Formula; Theory; Remark; Result
P63mc CdS(10-10) on Fm-3m LiF(100); r²SCAN+rVV10; -; "W_sep 0.242 J/m²; minimum atom–atom distance between film and substrate 2.40 angstrom; interfacial dipole energy 1.13 eV"
AlGaN2 (100) [Pmc21] [wurtzite (11-20)]/HfZrO4 (10-2) [P21] [ferroelectric hafnia (210)]; r²SCAN+rVV10; -; "W_sep 2.03 J/m²; minimum atom–atom distance between film and substrate 1.81 angstrom; interfacial dipole energy 0.356 eV"
ZrO2 (210) [Pca21]/CsS (011) [Immm]; r²SCAN+rVV10; -; "W_sep 0.998 J/m²; minimum atom–atom distance between film and substrate 2.71 angstrom; interfacial dipole energy 1.88 eV"
Ru5Si3 (010) [Pbam]/NaBr (100) [Fm-3m]; r²SCAN+rVV10; this method failed a lab check: work of separation; W_sep 0.635 J/m²